[HSE06] diamond cubic Si in Fd3̄m, Se–Sb complex (Se_{Si}–Sb_{Si}), lowest-energy structure taken separately for each charge (remark: a charge isn't stable at this strain): defect level (+1/0) above Ev with +2% biaxial strain in the (001) plane, in the energetically preferred orientation = 0.810 eV
[r²SCAN] Ga-Zn-O in the amorphous phase (Ga:Zn at. ratio 2:1), Zn atom (neighbours O at 2.01, 2.02 and 2.26 Å; H at 1.66 Å; nearest metal Ga at 2.85 Å; 1.66 Å from the defect) at an O vacancy holding one H (charge 0; as H on metal; the missing O was bonded to 2 Ga and 2 Zn; nearest metals Zn at 1.9 Å, Ga at 2.0 Å, Zn at 2.4 Å, Ga at 2.4 Å and Zn at 3.4 Å) (remark: a learned potential made the glass; it may ionize in a larger cell; this form is never the stable one in HSE06): s-orbital spin population in the atom's PAW sphere = 0.007 electrons, on-site p spin magnetisation within the PAW radius = 0.017 electrons, local d spin magnetization in the PAW sphere = 0.015 electrons
[ωB97M-V/C-PCM//B3LYP-D4] aqueous HF₂⁻-induced Ge–Ge bond cleavage in Ge(OGeH₃)₃–GeH₃, a cluster model for germanium beneath its native oxide, 3 additional explicit H₂O, etchant at 1 mol L⁻¹, associative reaction path (remark: this method missed its lab check; rough, as its top isn't a saddle; ωB97M-V's barriers for Ge and SiGe are far above those from measured etch rates): maximum Gibbs energy rise from the reactants or any minimum to a later transition state at 25 °C = 148.2 kJ/mol, log10 k (Eyring, per bond, k in s⁻¹, 25 °C, 1 M etchant) = -13.2
[DD-r²SCAN] monoclinic ZrO₂, C at an interstitial site (Cᵢ), μ_tot(q = +3) = 1 μB, μ_tot(q = +2) = 0 μB, q = +2 in a metastable atomic configuration (remark: one charge is never the lowest (negative U); such values missed their lab check): lattice relaxation energy in charge state +3, starting from the relaxed structure of charge state +2 = 1.90 eV, Huang–Rhys factor on the q = +3 potential energy surface, starting from the q = +2 structure = 40, effective vibrational quantum ħΩ at charge +3 along the generalized coordinate Q between charge states +3 and +2 = 44 meV, lattice relaxation energy in charge state +2, starting from the relaxed structure of charge state +3 = 1.80 eV, Huang–Rhys factor on the q = +2 potential energy surface, starting from the q = +3 structure = 34, effective vibrational quantum ħΩ at charge +2 along the generalized coordinate Q between charge states +3 and +2 = 49 meV
[PBEsol] (101) surface of α-cristobalite SiO₂ with 4.9 Q³ silanols/nm², band of the wag of CH2 bonded to two C (mixed with the twist of CH2 bonded to C and N; rock of CH2 bonded to C and N; the lower in wavenumber of 2 such; one mode per cell) at the reacting site after the step O-H* + SiMe3(NC4H8) → O-SiMe2(NC4H8)* + CH4, 1.6 nm² surface cell (remark: not checked against measurements; the product may have lower forms): out-of-plane IR intensity per cell = 11 km/mol
[LAK on r²SCAN geometries] amorphous 2:3:1 indium-gallium-zinc oxide, O atom (bonded to 1 In, 1 Ga and 2 Zn; 3.85 Å from the defect) at interstitial H (charge -1; as a hydroxyl; nearest metals Ga at 2.1 Å, Ga at 2.3 Å, In at 2.4 Å, Zn at 2.7 Å and Zn at 3.2 Å) (remark: such values missed their lab check; a learned potential made the glass; the structure isn't a minimum in HSE06; metals trap two of the electrons, and in HSE06 such forms are almost never as stable as charge +1): nuclear quadrupole coupling constant C_Q of ¹⁷O = -4.52 MHz
[rev-vdW-DF2//r²SCAN+rVV10] Ge(110), with one H on each top Ge atom, after replacing 4.4 H per nm² by Cl, reaction H(surface) + 1/2 Cl2(g) → Cl(surface) + 1/2 H2(g), 1.36 nm² cell (remark: r2SCAN+rVV10 missed its lab check on metals): average reaction energy from zero to this coverage = -1.57 eV
[rev-vdW-DF2] elementary step *NH₃ → *NH₂ + *H over Sc/Si-terminated ScSi(010) (lattice parameters ordered c < a < b) (remark: not checked against measurements): ΔE of reaction with adsorbates at infinite separation = -0.74 eV
[r²SCAN+rVV10//rev-vdW-DF2] Al(iPr-amd) adsorbed on Al/Cu-terminated η2-CuAl(001) (axes b < c < a), iPr-amd: N,N'-diisopropylacetamidinate (remark: the same calculation in rev-vdW-DF2 missed its lab check): formation energy relative to Al(s), CH₄(g), NH₃(g) and H₂(g) = 6.06 eV
[HSE06] Al adatom adsorbed above the outer Se atomic plane of free-standing monolayer Janus 2H-MoSSe (remark: such values missed their lab check): (0/+) CTL above the VBM = 1.52 eV, (0/+) CTL below the CBM = 0.59 eV, CTL (+1/0) w.r.t. vacuum = -4.55 eV, (-/0) CTL above the VBM = 2.29 eV, (-/0) CTL below the CBM = -0.19 eV, CTL (0/-1) w.r.t. vacuum = -3.77 eV
[r²SCAN+rVV10] Ir_1 on monolayer WSe₂ (remark: this method missed its lab check on metal adatoms): adatom adsorption energy, E_ads = E(slab+atom) − E(slab) − E(atom) = -2.538 eV
[binary-encounter-Bethe (BEB) theory on G0W0 levels//ωB97X-D3(BJ)] gaseous TaO, name: tantalum monoxide (remark: not checked against measurements): peak electron-impact TICS = 7.53 Å², electron energy E_max at peak ionization cross section = 63 eV
[PBEsol ΔSCF on r²SCAN+rVV10 geometries] clean (101̄0)-oriented GaN surface, C atom (in CH3Al; bonded to 3 H and Al) of reacted AlMe3 (split into CH3Al (on Ga and N) and 2 × CH3 (on Ga)), θ = 1.01 nm⁻² (remark: its lab check passed, but had no case like this; other products may be lower): C 1s binding energy (referenced to the vacuum level of the adsorbate-free surface, calibrated to one measured line) = 289.28 eV
[r²SCAN] zinc blende SiGe, Sb–B complex (Sb_{Si}–B_{Ge}), 0 charge state in the ordered alloy (remark: such values missed their lab check; one k-point can split like atoms by about 0.3 eV): initial-state EB(defective) − EB(pristine) for Si 2p, averaged over 3 atoms 2.6 Å from the defect center = -0.05 eV, initial-state EB(defective) − EB(pristine) for Ge 2p, averaged over 3 atoms 3.3 Å from the defect center = 0.29 eV, initial-state EB(defective) − EB(pristine) for Ge 2p, averaged over 5 atoms 4.0 Å from the defect center = 0.00 eV, initial-state EB(defective) − EB(pristine) for Ge 2p, averaged over 3 atoms 4.7 Å from the defect center = -0.09 eV, initial-state EB(defective) − EB(pristine) for Si 2p, averaged over 3 atoms 5.2 Å from the defect center = 0.10 eV, initial-state EB(defective) − EB(pristine) for Si 2p, averaged over 2 atoms 5.5 Å from the defect center = -0.09 eV
[HSE06] rhombohedral perovskite AlLaO₃, Cr incorporated on the Al sublattice (Cr_{Al}), lowest-energy structure taken separately for each charge (remark: rough, as the host's stress is far from linear; the supercell may bias an open shell's anisotropy; not checked against measurements): lowest principal value of the elastic dipole tensor for q = +1, EF = E_VBM (positive = expansive) = 0.9 eV, P2 (principal elastic dipole components ordered P1 ≤ P2 ≤ P3, positive = expansive), q = +1, EF = E_VBM = 2.3 eV, largest principal value of the elastic dipole tensor in charge state +1 with the Fermi level at the VBM (positive for lattice expansion) = 3.5 eV
[harmonic transition-state theory on optB88-vdW//rev-vdW-DF2] HCl(ad) → Cl(ad) + H(ad) on the Si-terminated Mo₃Si(110) slab pre-dosed with 8.9 C per nm², supercell area of 1.35 nm² (remark: the same calculation in rev-vdW-DF2 missed its lab check on clean surfaces' barriers; the surface itself rearranges; may include a further rebuilding of the surface): lg(k_fwd/s⁻¹) at 200 °C = 10.5, lg(k_fwd/s⁻¹) at 300 °C = 10.8, lg(k_fwd/s⁻¹) at 400 °C = 11.0, log₁₀(k_−1/s⁻¹), reverse step, per site with θ = 1 for each reacting adsorbate, T = 300 °C = -3.7